Computed values

With r²SCAN, we obtain for Co5Si6 (Immm) a ΔEf of -0.3 eV/atom.
Calculations on NaBa2O6Cl (#225) with WC (remark: doubtful: it includes the strain energy of another functional's geometry) yield a ΔEf of -1.3 eV/atom.
With LDA, we obtain for Ba2GaSe (#63) (remark: doubtful: it includes the strain energy of another functional's geometry) a ΔEf of -1.3 eV/atom.
When ScAl2 (Fd-3m) is measured, the formation enthalpy is -141.6 kJ/mol (reaction calorimetry). Calculations on ScAl2 (#191) with r²SCAN yield a ΔEf of -0.5 eV/atom.
Calculations on AuCuAs2O2Se2 (#115) with TM yield a ΔEf of -0.3 eV/atom.
Calculations on Cd4Mg2SeTe5 (#8) with N12 (remark: doubtful: it includes the strain energy of another functional's geometry) yield a ΔEf of -0.5 eV/atom.
With PBEsol, we obtain for Mn5Pt (P-62m) a ΔEf of -0.1 eV/atom.
With PBEsol, we obtain for Ni6CoSi7 (P4/mmm) a ΔEf of -0.4 eV/atom.
Calculations on NbTa4PtAl2 (Pm) with mBEEF yield a ΔEf of -0.4 eV/atom.
Calculations on K2MnBr4 (#139) with MACE-MPA-0 (machine-learned potential) (remark: not the ground state) yield a ΔEf of -1.5 eV/atom.
With r²SCAN, we obtain for Cd3Be5S4Se4 (P3m1) a ΔEf of -0.8 eV/atom.
As measured, TiN (osbornite, Fm-3m) has a formation enthalpy of -337.6 kJ/mol (298 K). Calculations on titanium(III) nitride (#221) with SCAN+rVV10 yield a ΔEf of -0.9 eV/atom.
With r²SCAN, we obtain for Cs2NiBi2 (#63) a ΔEf of -0.3 eV/atom.
Calculations on LaMgPO (R-3m) with WC (remark: doubtful: it includes the strain energy of another functional's geometry) yield a ΔEf of -2.1 eV/atom.
With PET-OMat-S (machine-learned potential), we obtain for Mn2PtPdNi2 (#123) a ΔEf of -0.1 eV/atom.
Calculations on ordered Al0.5Ga1.5Te3 (#148) with r²SCAN yield a ΔEf of -0.2 eV/atom.
With rVV10, we obtain for TiSnTaSe6 (#156) a ΔEf of -0.7 eV/atom.
Calculations on ordered Ge0.5Sn0.5C (#156) with PET-OMat-S (machine-learned potential) yield a ΔEf of 0.8 eV/atom.
Calculations on Ti4S4Se3Te (#156) with r2SCAN+rVV10 (remark: doubtful: it includes the strain energy of another functional's geometry) yield a ΔEf of -1.4 eV/atom.
With vdW-DF3-opt2, we obtain for La3Cu2Cd4 (#12) (remark: doubtful: it includes the strain energy of another functional's geometry) a ΔEf of -0.3 eV/atom.
Calculations on Mg3HgSe2Te2 (#38) with PET-OMat-S (machine-learned potential) yield a ΔEf of -0.8 eV/atom.
With r²SCAN, we obtain for Rb3TaS4 (#217) a ΔEf of -1.5 eV/atom.
Calculations on Ga5B3N7As (#156) with r2SCAN+rVV10 yield a ΔEf of -0.5 eV/atom.
Calculations on LiAg2SbCl6 (#146) with r²SCAN yield a ΔEf of -1.0 eV/atom.
With PBEsol, we obtain for HgGeSe (#31) a ΔEf of -0.1 eV/atom.
With LDA, we obtain for Zr2VAg (#123) a ΔEf of 0.0 eV/atom.
With PET-OMat-S (machine-learned potential), we obtain for URe2 (#227) a ΔEf of 0.0 eV/atom.
Calculations on Pb4GeTe5 (#166) with PET-OMat-S (machine-learned potential) yield a ΔEf of -0.3 eV/atom.
With MACE-MPA-0 (machine-learned potential), we obtain for SrNi2Ga2 (#139) a ΔEf of -0.4 eV/atom.
Calculations on Ti4CrCN4 (#107) with r²SCAN (remark: doubtful: it includes the strain energy of another functional's geometry) yield a ΔEf of -1.6 eV/atom.
Calculations on K4Cd4As2BiSb (I4mm) with PBEsol yield a ΔEf of -0.4 eV/atom.
With LDA, we obtain for Cd3Sn2Se2Te3 (#12) a ΔEf of -0.3 eV/atom.